First-principles data

When the Ga–La complex (Ga(Hf)–La(Zr)) in ordered Hf0.5Zr0.5O2 in Pc, #7 (polar orthorhombic phase, Hf and Zr in alternate (001) planes, charge -1, spin 1/2, about C1 symmetry, nucleus: Zr with 7 O at 2.05 to 2.30 Å, 2.15 Å from the atom with the most spin) is calculated with HSE06 (remark: this charge is never the stable one), the CQ(⁹¹Zr) is 36.3 MHz, the asymmetry parameter η is 0.10, the Voronoi atomic spin population ρ is -0.019 electrons, the site-projected net spin of s character (PAW sphere) is -0.003 electrons, the PAW-sphere p spin population of the atom is -0.001 electrons and the atomic d spin population ρd (PAW sphere) is -0.015 electrons.